* C15 NbCr2 [Fd-3m], In substituting for Cr, 1 in 16: r2SCAN+rVV10 electronic density of states near the Fermi level (within about 0.4 eV) 0.894 states/eV per atom
* D024 TiPt3 [P63/mmc], Be substituting for Pt (site 2 of 2), 1 in 24: r2SCAN+SOC electronic density of states near the Fermi level (within about 0.4 eV) 0.520 states/eV per atom
* As2GaIn5Sb4 [Pm, monoclinic], neutral Sb interstitial, supercell of 24 atoms: BEEF-vdW electronic density of states near the Fermi level (within about 0.4 eV) 0.446 states/eV per atom
* Hf5N5Sc [P-1, triclinic]: MS1 electronic density of states near the Fermi level (within about 0.4 eV) 0.310 states/eV per atom